Simulation summary

compound & space group & system & functional & remark & result \\
\hline
AgW2 (001) & Fmmm & 6.9 Å thick & DFT-LDA & - & average DOS within approximately ±0.2 eV of the Fermi level 0.907 states/eV per atom \\
beta-Sc3LaB4O12 & R32 & - & GGA-PBEsol & - & unit-cell parameter a 9.822 angstrom; lattice constant c 7.922 angstrom \\
InSc2YN4 (100) & I-4m2 & 7.0 Å thick & PET-OMAD-S (machine-learned potential) & - & surface energy per unit area 1.05 J/m^2 \\
CdPbSeTe & R3m & point defect P(Te), +3% biaxial strain in the (0001) plane (indexed on the ordered cell), 1 in 7 & GGA-PBEsol & - & theoretical gap between the highest occupied and lowest unoccupied levels 0.000 eV \\
Ga2TeSe & R3m & - & PBEsol+D3 & - & average volume per atom 26.4 Å³/atom \\
B27 TiSi (100) & - & 9.8 Å thick & GGA-PBEsol & - & work function φ 3.04 eV \\
ordered In0.75Ga0.25Se0.625S0.375 & Pm & - & PBE0 & - & theoretical widest band gap in the vicinity of the Fermi level 2.079 eV; theoretical gap between the highest occupied and lowest unoccupied levels 2.079 eV \\
ordered PtGe0.5Si0.5 (100) & Pmma & 7.5 Å thick & GGA-PBE & - & average DOS within approximately ±0.2 eV of the Fermi level 0.287 states/eV per atom \\
MgCuClBr3 & Cm & sheet, 2 layers & r2SCAN+rVV10 & - & highest spin moment of any atom 0.501 Bohr magnetons \\
Al2AsSb & P3m1 & - & GGA-PBE & without LO-TO splitting & ω_max(Γ) 344 1/cm \\
Cu2NF & P-4m2 & neutral point defect V(Cu), 32-atom supercell & PBE+rVV10L & - & average DOS within approximately ±0.4 eV of the Fermi level 0.415 states/eV per atom \\
MnSe & R-3m & neutral Mn vacancy, 28-atom cell, Se-rich & DFT-LDA & doubtful: it includes the strain energy of another functional's geometry & E_f -0.08 eV \\
ordered Cd0.5Hg0.25Zn0.25Se & P3m1 & neutral point defect V(Zn), 32-atom host supercell, chemical potentials taken from the elemental phases & PBEsol+D3 & doubtful: it includes the strain energy of another functional's geometry & E_f 2.95 eV \\
ordered Cd0.5Zn0.5O & P3m1 & - & HSE03 & - & theoretical lowest direct band-gap energy E_dir 1.280 eV \\
NiPdCoFe3 (010) & Amm2 & 3.6 Å thick & SevenNet-l3i5 (machine-learned potential) & - & surface energy per unit area 1.60 J/m^2 \\
BeBr2 & Ibam & neutral point defect Br(i), beryllium-rich, 30 atoms/cell & PBE+D3(BJ) & - & E_f 2.95 eV \\